Simulation summary

* tetragonal NiPdIn$_{4}$ in P4/mmm, #123: HSE12s+SOC calculated band gap 0.00 eV
* hexagonal Zr$_{5}$Ta in P-62m, #189: HSE06 calculated band gap 0.00 eV
* orthorhombic Ga$_{2}$BP$_{3}$ in Cmc2$_{1}$, #36, uniaxial strain ε = +1.5% along [010]: HSE06 calculated band gap 1.69 eV
* BeSe in P42/mnm: mTASK calculated band gap 4.65 eV; vs measured: BeSe (adamantine, F-43m): band gap = 4.3 eV (300 K)
* orthorhombic YScInN$_{3}$ in Imm2, #44, -0.5% (001) biaxial strain: SCAN calculated band gap 1.60 eV
* orthorhombic SrMg$_{2}$O$_{3}$ in Immm, #71, fixed BaMg$_{2}$O$_{3}$ cell: HSE06 calculated band gap 4.51 eV
* BeAg2SnTe4 in #121, under +2.25% shear between [100] and [001]: PBEsol calculated band gap 0.00 eV
* orthorhombic SiGe$_{3}$S$_{4}$Se$_{4}$ in Imm2, #44: HSE06+D3(BJ) calculated band gap 2.19 eV